compound & symmetry & theory & Hill shear modulus [GPa] & Young's modulus (Voigt–Reuss–Hill average) [GPa] & VRH Poisson's ratio & polycrystalline longitudinal sound velocity [km/s] & aggregate shear-wave velocity V$_{S}$ [km/s] & Debye temperature Θ$_{D}$ from the average sound velocity [K] \\
\hline
Nb$_{4}$Cr$_{4}$CN$_{3}$ & Amm2 & SevenNet-0 (machine-learned potential) & 64.41 & 179.3 & 0.392 & 6.842 & 2.889 & 432.6 \\